Task: estimate the r2SCAN result for H interstitial near the amorphous La2O3/amorphous SiO2 interface (1.6 Å from interface 1 inside amorphous La2O3, coordinated by 1 La + 1 O in the +1 charge state and by 3 La in the -1 state, Fermi level at the a-La2O3 valence-band maximum, isolated H2 molecule as reference) (remark: one site in one model; the H stays a proton, with its electrons on the stack's own atoms; not checked against measurements).
Answer: ΔH_f (q = 0) 1.83 eV